First-principles data

compound & space group & system & functional & remark & result \\
\hline
rutile titanium(IV) oxide & - & $\mathrm{Ta_{i}}$ & r2SCAN with HSE06 band edges & further charges may be stable & no. of unpaired electrons for defect charge +5 0.00; no. of unpaired electrons for defect charge +4 1 \\
barium copper cadmium sulfide Ba$_2$Cu$_2$Cd$_2$S$_5$ & C2/m & $\mathrm{V_{Ba}}$ & r2SCAN with HSE06 band edges & further charges may be stable & no. of unpaired electrons for defect charge -1 1; no. of unpaired electrons for defect charge -2 0.00 \\
Ca$_4$SiN$_4$ & P2$_1$/c & $\mathrm{V_{Ca}}$, Wyckoff position 4e at (0.35, 0.65, 0.23) & r2SCAN with HSE06 band edges & - & no. of unpaired electrons for defect charge -1 1; no. of unpaired electrons for defect charge -2 0.00 \\
silver zinc gallium oxide AgZn$_2$GaO$_4$ & I$\bar{4}$2m & $\mathrm{Ag_{Zn}}$ & r2SCAN with HSE06 band edges & - & no. of unpaired electrons for defect charge 0 1; no. of unpaired electrons for defect charge -1 0.00 \\